orthorhombic CaMn2O4 (Pnma, #62) / r2SCAN+U / hole mass (along b) 0.88 m_e / hole mass (along a) 34 m_e
orthorhombic diiron trioxide (Pna2_1, #33) / r2SCAN+U / hole mass (along a) 3.6 m_e / hole mass (along b) 4.2 m_e / hole mass (along c) 5.0 m_e
hexagonal Ba3HfMn2O9 (P6_3/mmc, #194) / r2SCAN+U / hole mass (in the ab plane) 2.0 m_e / hole mass (along c) 2.9 m_e
orthorhombic Br7Hg2Rb3 (Cmmm, #65) / r2SCAN+rVV10 / hole mass (along c) 0.40 m_e / hole mass (along b) 2.5 m_e / hole mass (along a) 11 m_e
orthorhombic K2OS3U (Immm, #71) / r2SCAN+rVV10 / hole mass (along b) 0.51 m_e / hole mass (along c) 8.4 m_e / hole mass (along a) 14 m_e
orthorhombic CdCsLuTe3 (Cmcm, #63) / r2SCAN+rVV10 / hole mass (along a) 0.21 m_e / hole mass (along c) 0.91 m_e / hole mass (along b) 2.6 m_e
monoclinic CaCl8IrNa2 (P2/m, #10) / r2SCAN+rVV10 / hole mass (at 6° from [101]) 4.0 m_e / hole mass (at 10° from [10−1]) 6.0 m_e / hole mass (along b) 6.4 m_e
monoclinic Br6CsNaRu (C2, #5) / r2SCAN+rVV10 / hole mass (along a) 3.3 m_e
Li3MnRuO6 (C2) / r2SCAN+U / hole mass (at 3° from [10−1]) 2.8 m_e / hole mass (at 2° from [101]) 5.8 m_e / hole mass (along b) 6.7 m_e
trigonal CoO9Sr3Ta2 (P-3m1, #164) / r2SCAN+U / hole mass (in the ab plane) 4.7 m_e / hole mass (along c) 44 m_e
trigonal Br6IrNaRb (P312, #149) / r2SCAN+rVV10 / hole mass (in the ab plane) 5.3 m_e / hole mass (along c) 5.4 m_e
Na4BiNp3S8 (R-3m) / DFT-r2SCAN / hole mass (in the ab plane) 1.2 m_e
trigonal Br6CsDyMn (P312, #149) / r2SCAN+U+rVV10 / hole mass (in the ab plane) 6.3 m_e / hole mass (along c) 12 m_e
orthorhombic Ce3CmV4O16 (C222, #21) / r2SCAN+U / hole mass (along a) 4.6 m_e
Ag2ZnSeBr2 (Cmc21) / r2SCAN+rVV10 / hole mass (along a) 0.67 m_e / hole mass (along c) 1.9 m_e / hole mass (along b) 4.6 m_e
trigonal BaO8P2Sb (P-3, #147) / DFT-r2SCAN / hole mass (in the ab plane) 25 m_e